First-principles data

According to r²SCAN+rVV10, the reaction Hf-O-H* + SiH3(NiPr2) → Hf-O-SiH3* + HNiPr2 (next cycle's ligand exchange; following O-H* + HfCl4 → O-HfCl3* + HCl and then O-HfCl3* + H2O → O-HfCl2(OH)* + HCl and then O-HfCl2(OH)* + H2O → O-HfCl(OH)2* + HCl and then O-HfCl(OH)2* + H2O → O-Hf(OH)3* + HCl; the grafted Hf is bonded to one O and one OH of the surface) on low-cristobalite SiO₂(101) with 4.9 single silanol groups per square nanometre (1.63 nm² cell) has a Si-O bond length of the newly formed bond in the product of 1.62 Å and a H-O bond length of the newly formed bond in the product of 0.96 Å.
According to r²SCAN+rVV10, the etch step (*N)3Si(NH2) + H2O(g) → (*N)2Si(NH2)(OH) + *NH (H2O breaking the Si-N back bond) on a-Si₃N₄ surface at coverages of 4.3 nm⁻² for NH₂ and 4.3 nm⁻² for NH (at the Si that starts bonded to N at 1.73, N at 1.73, N at 1.79 and N at 1.79 Å, whose 1.79 Å bond breaks, 1.16 nm² cell) (remark: its edge-sharing tetrahedra may be unusually reactive; one patch of a glass that a learned potential made; one site of one small amorphous model; the surface is metastable, as it has a lower form) has a length of the newly formed Si–O bond in the product of 1.66 Å and a length of the newly formed N–H bond in the product of 1.01 Å.
At the r²SCAN+rVV10 level, the etch step (*Si)2(*SiH)SiH + H2O(g) + H2O(g) → (*Si)2SiH(OH) + *SiH2 + H2O(g) (H2O breaking the Si-Si dimer bond, with a second H2O as the proton's relay) on (2×1)-reconstructed Si(100) carrying one H on every dimer atom (1.18 nm² cell) shows a length of the newly formed Si-O bond in the product of 1.65 Å and a length of the newly formed Si-H bond in the product of 1.48 Å.
At the r²SCAN+rVV10 level, the reaction SiMe3(NMe2) → SiMe3* + NMe2* (dissociative adsorption) on unterminated amorphous Al₂O₃ (1.11 nm² cell) (remark: one patch of a glass that a learned potential made) shows a length of the newly formed Si–O bond in the product of 1.71 Å and a length of the newly formed N–Al bond in the product of 1.80 Å.
According to r²SCAN+rVV10, the etch step (*Ge)(*GeH)(*Si)SiH + H2O2(g) → (*Ge)(*GeH)SiH(OH) + *Si(OH) (H2O2 breaking the Si-Si back bond) on Si₀.₅Ge₀.₅(100)(2×1) with two H per dimer (one on each atom) (at the Si that starts bonded to H at 1.49, Si at 2.36, Ge at 2.40 and Ge at 2.45 Å, whose 2.36 Å bond breaks, 1.22 nm² cell) (remark: one random arrangement of the alloy) has a length of the new Si-O bond in the product (shorter of two) of 1.68 Å and a length of the new Si-O bond in the product (longer of two) of 1.69 Å.
At the r²SCAN+rVV10 level, the reaction O-SiMe2(NMe2)* + H2O → O-SiMe2(OH)* + HNMe2 (co-reactant's ligand exchange; following O-H* + SiMe2(NMe2)2 → O-SiMe2(NMe2)* + HNMe2; the grafted Si is bonded to one O of the surface) on m-HfO₂(1̄11) surface with mixed hydroxylation, 2.3 bridging and 2.3 terminal OH per nm² (1.31 nm² cell) shows a Si-O bond length of the newly formed bond in the product of 1.67 Å and a H-O bond length of the newly formed bond in the product of 0.97 Å.
According to r²SCAN+rVV10, the reaction O-SiH2(NEt2)* + H2O → O-SiH2(OH)* + HNEt2 (co-reactant's ligand exchange; following O-H* + SiH2(NEt2)2 → O-SiH2(NEt2)* + HNEt2; the grafted Si is bonded to one O of the surface) on non-crystalline InGaZnO₄ with 6.9 surface OH per nm² (1.16 nm² cell) (remark: one patch of a glass that a learned potential made) has a Si-O bond length of the newly formed bond in the product of 1.67 Å and a H-O bond length of the newly formed bond in the product of 0.97 Å.